Simulation summary

PBE0@PBE gives the (100) surface of BaLaGaO4 (I4mm) (4.0 Å film) an electron affinity of 1.1 eV.
DFT (PBEsol) predicts that monoclinic HgCdTeSe (Pm, #6) has a density of 6.851 g/cm³, a mean distance to the nearest neighbour of 2.694 Å, a mean distance from Te to its 4 nearest neighbours of 2.806 Å and a mean distance from Se to its 4 nearest neighbours of 2.666 Å.
DFT (PBE) gives cubic GaScN2(001) surface (Fd-3m, #227) (t_film = 10.9 Å) an ionization potential of 4.3 eV.
DFT (r2SCAN) gives a neutral thorium interstitial in L12 Rh3Th (32-atom host supercell) a largest shift of a host atom of 0.605 Å.
DFT (PBE) predicts that CsLiBrCl (P4/nmm) has an elastic constant C44 of 5.04 GPa, a highest zone-centre vibration of the computed cell of 378.0 cm⁻¹, an energy of mixing from CsLiBr2 and CsLiCl2 in the P4/nmm structure of 10.16 meV/atom and a Poisson's ratio (Hill average) of 0.324.
PET-OMat-S (machine-learned potential) predicts that tetragonal ZrHfO4 (I-4m2, #119) has a volume of 14 Å³ per atom.
DFT (r2SCAN) gives InGa2Sn3 (I-4m2) (remark: doubtful: the cell and its end members may not have kept one structure) an energy of mixing from GaSn and InSn in the I-4m2 structure of 14.8 meV/atom.
DFT (PBEsol) gives monoclinic AlGaIn4As6 (Cm, #8) (remark: doubtful: it includes the strain energy of another functional's geometry) an energy of formation of -0.2 eV per atom.
DFT-LDA predicts that B substituting for Ge (next to 4 Ge) in SnGe3 (Pmn21) (16.7% B) has a density of states within about 0.4 eV of the Fermi level of 0.213 states/eV per atom.
DFT (r2SCAN) predicts that In4NPAs2 (P1) (remark: doubtful: the average over energy may be far from the value at the Fermi level itself, and can even change the other way) has a density of states within about 0.4 eV of the Fermi level of 0.066 states/eV per atom.
DFT (PBE) predicts that hcp Ru(0001) surface (t_film = 6.4 Å) has a density of states within about 0.2 eV of the Fermi level of 0.961 states/eV per atom.
DFT (PBE) predicts that rhombohedral AlScInYO6 (R3, #146) has a calculated band gap of 3.5 eV.
PET-OMAD-S (machine-learned potential) predicts that the neutral nitrogen vacancy (next to 4 Mo and 2 W) in orthorhombic MoWN2 (Pmm2, #25) (relative to the pure elements, supercell of 32 atoms) has a defect formation energy of 0.8 eV.
DFT (PBEsol) predicts that an arsenic-on-silicon substitution in orthorhombic NiSi2 (Immm, #71) (1-in-16 doping, with +2% equibiaxial strain parallel to (110)) has a density of states within about 0.4 eV of the Fermi level of 0.293 states/eV per atom.
Measurements on BaSe (cubic, Fm-3m) find an electron affinity of 0.95 eV (298 K). PBE0@PBE gives rock salt BaSe(001) surface (t_film = 13.3 Å) an electron affinity of 1.7 eV.
PET-MAD-S 1.6 (machine-learned potential) predicts that monoclinic Al6CuRu2 (C2/m, #12) (remark: without LO-TO splitting) has a top optical phonon of 424 cm⁻¹.